Computed values

According to rev-vdW-DF2//r2SCAN+rVV10, the reaction Zr(tfac)* + 3 F* → Zr vacancy + ZrF3(tfac)(g) (tfac = trifluoroacetylacetonate) at a top Zr atom (originally bonded to 6 F; already out on the surface, 6.4 Å from its lattice site) on F-terminated m-ZrO2(-111) (18.0 F nm⁻²) (reconstructed surface, 1.33 nm² cell) (remark: not checked against measurements; the surface has many rebuilt forms, and lower ones may exist; the surface is metastable, as it has a lower form) has an energy to desorb the etch product of 2.71 eV.